| Formula | Space group | Case | Method | Remark | Result |
|---|---|---|---|---|---|
| Ti5In4Al | P4/mmm | (101) surface, 11.6 Å film | DFT (LDA) | - | work function 3.85 eV |
| YGe3 | Cmcm | (110) face, t_film = 11.8 Å | HISS | - | theoretical band gap 0.00 eV |
| ZrTiSn | - | film with its surfaces parallel to the (001) planes, approximately 8 Å thick, indexed in the unit cell of the ordered structure | PBEsol+SOC | - | density of states within about 0.2 eV of the Fermi level 1.360 states/eV per atom; largest spin moment on one atom 0.268 μB; largest orbital moment on one atom, in size 0.007 μB |
| TiVO4 | - | (110) film, about 14 Å thick ({112} on the underlying tetragonal axes) | hybrid DFT (HSE06) | doubtful | theoretical band gap 0.85 eV |